Calculations on Pb₂SeTe (010) in Pmc2₁, no. 26 (22.6 Å film) with GGA-PBEsol yield an average distance from each atom to its closest neighbor of 2.970 angstrom, a distance between the top and bottom atomic planes of the slab of 21.73 angstrom and a smallest interatomic separation of 2.812 angstrom.